First-principles data

According to PBEsol on HSE06 geometries, the (N_O–H_i) defect complex in alpha-Al2O3 (charge +1, spin 1/2, about C1 symmetry, nucleus: Al with 5 O at 1.83 to 1.94 Å, 1 N at 1.93 Å and 1 H at 2.06 Å, 1.93 Å from the atom with the most spin) has a quadrupole coupling eQVzz/h of ²⁷Al of -4.76 MHz and a net spin on the atom (in its Voronoi cell) of 0.000 electrons.

At the r²SCAN on HSE06 geometries level, Cl on N's site in wurtzite AlN (P63mc) (charge -1, spin 1/2, about Cs symmetry, nucleus: Al with 3 N at 1.89 to 1.99 Å and 1 Cl at 2.31 Å, with the most spin) shows a quadrupole coupling eQVzz/h of ²⁷Al of 6.34 MHz and a net spin on the atom (in its Voronoi cell) of 0.259 electrons.